Calculated properties

crystal; symmetry; case; functional; result
tetragonal cobalt copper nitride Co7CuN2; P4/mmm; -; SevenNet-l3i5 (machine-learned potential); lowest zone-center optical phonon frequency (negative if imaginary) 80.99 1/cm
VCo2; Fd-3m; -; MACE-MPA-0 (machine-learned potential); lowest zone-center optical phonon frequency (negative if imaginary) -55.92 1/cm
rhombohedral Ga5N2PSb2; R3m; -; PET-MAD-S 1.6 (machine-learned potential); lowest zone-center optical phonon frequency (negative if imaginary) 34.51 1/cm
tetragonal GeSiO4; I41md; (001)-plane biaxial strain: +3%; r2SCAN; "lowest zone-center optical phonon frequency (negative if imaginary) 168.2 1/cm; average electronic part of the relative permittivity 3.639; mean long-wavelength refractive index 1.908; birefringence (ne − no) 0.053"
tetragonal Ti2Nb2IrCu intermetallic; P4/mmm; -; HSE06; lowest zone-center optical phonon frequency (negative if imaginary) 102.8 1/cm
rhombohedral Sc2NO; R-3m; -; SevenNet-l3i5 (machine-learned potential); lowest zone-center optical phonon frequency (negative if imaginary) 167.5 1/cm
trigonal cadmium mercury zinc telluride Cd4HgZnTe6; P3m1; -; PBEsol; lowest zone-center optical phonon frequency (negative if imaginary) 17.20 1/cm
WPt7; Fm-3m; -; HSE06; lowest zone-center optical phonon frequency (negative if imaginary) -40.77 1/cm
cubic MoGa12 intermetallic; Im-3; -; PBEsol; lowest zone-center optical phonon frequency (negative if imaginary) 78.23 1/cm
cubic LuRuZn4 intermetallic; F-43m; -; rVV10; lowest zone-center optical phonon frequency (negative if imaginary) 88.33 1/cm
rhombohedral Sr4IrAg3 intermetallic; R-3m; -; HSE06; lowest zone-center optical phonon frequency (negative if imaginary) 43.42 1/cm
cubic LiTiIrSn intermetallic; F-43m; -; LDA; lowest zone-center optical phonon frequency (negative if imaginary) 176.0 1/cm
triclinic C6H14N4O4Te2; P-1; -; rVV10; lowest zone-center optical phonon frequency (negative if imaginary) 41.47 1/cm
rhombohedral cadmium mercury zinc telluride Cd3HgZn4Te8; R3m; -; PET-OMat-S (machine-learned potential); lowest zone-center optical phonon frequency (negative if imaginary) 15.40 1/cm
trigonal SrGe2Te3; P-3m1; -; PET-OMat-S (machine-learned potential); lowest zone-center optical phonon frequency (negative if imaginary) -56.19 1/cm
rhombohedral chromium titanium hafnium nitride Cr2Ti3Hf2N7; R3m; -; PET-OMat-S (machine-learned potential); lowest zone-center optical phonon frequency (negative if imaginary) 76.36 1/cm